| Compound | Space group | Theory | Result | experiment |
|---|---|---|---|---|
| BeFeO₄ | I4̄ | PBE | density ρ 2.57 g/cm^3; formation energy ΔEcp relative to the most competing phases 145 meV/atom; atomization energy per atom 4.89 eV/atom | - |
| NiNb4C2S4 | P2/m | r²SCAN | density ρ 5.98 g/cm^3; formation energy ΔEcp relative to the most competing phases 16 meV/atom; atomization energy per atom 6.17 eV/atom; electronic density of states at the Fermi level N(EF) 0.29 per eV per atom | - |
| BeCl₄LiRb | I222 | PBE | density ρ 2.04 g/cm^3; formation energy ΔEcp relative to the most competing phases -6 meV/atom; atomization energy per atom 3.47 eV/atom | - |
| ZrTi2N3I3 | Pmmn | r2SCAN+rVV10 | density ρ 5.10 g/cm^3; atomization energy per atom 5.31 eV/atom | - |
| BeTe | P63mc | r²SCAN | density ρ 5.01 g/cm^3; formation energy ΔEcp relative to the most competing phases -463 meV/atom; atomization energy per atom 3.50 eV/atom | BeTe (F-43m): density = 5.09 g/cm³, cohesive energy = 661 kJ/mol (heats of formation) |
| Hg3O2 | P-1 | PBEsol | density ρ 11.77 g/cm^3 | - |
| Mn4Ir4H | P4/mmm | r²SCAN | density ρ 14.75 g/cm^3; atomization energy per atom 5.23 eV/atom; electronic density of states at the Fermi level N(EF) 0.575 per eV per atom | - |
| Ba₂NbO₆Sc | R3̄m | r²SCAN | density ρ 5.99 g/cm^3; formation energy ΔEcp relative to the most competing phases 21 meV/atom; atomization energy per atom 6.56 eV/atom | - |
| CCo₆CrSc | F4̄3m | PBE | density ρ 7.80 g/cm^3; formation energy ΔEcp relative to the most competing phases 66 meV/atom; atomization energy per atom 5.23 eV/atom; electronic density of states at the Fermi level N(EF) 0.69 per eV per atom | - |
| MnMoP₂ | P6₃/mmc | r²SCAN | density ρ 6.33 g/cm^3; formation energy ΔEcp relative to the most competing phases 2 meV/atom; atomization energy per atom 4.54 eV/atom; electronic density of states at the Fermi level N(EF) 0.44 per eV per atom | - |
| beryllium arsenide | P4₂/nmc | r²SCAN | density ρ 3.96 g/cm^3; atomization energy per atom 3.60 eV/atom | - |
| Co4NiPt | Amm2 | r²SCAN | density ρ 11.74 g/cm^3; formation energy ΔEcp relative to the most competing phases 34 meV/atom; atomization energy per atom 4.92 eV/atom; electronic density of states at the Fermi level N(EF) 0.55 per eV per atom | - |